Calculated properties

With DFT-HSE06, we obtain for BiAg3Te4 [C2/m] a calculated bandgap of 0.00 eV.
Calculations on B15AsSe16 [Cm] with r2SCAN+D4 yield a formation enthalpy of -0.13 eV atom⁻¹.
Calculations on the (001) surface of Sr4LaSe5 [I4/mmm] with DFT-r2SCAN yield an energy of hydrogen adsorption with the regularized-restored SCAN (r²SCAN) functional of 0.401 eV, an energy of adsorption of CO (r²SCAN meta-GGA) of -0.38 eV and a ΔE(H*) − ΔE(CO*) computed with r2SCAN of 0.79 eV.
With r2SCAN+rVV10, we obtain for In5AgSe4S4 [P-42m] a formation enthalpy of -0.64 eV atom⁻¹.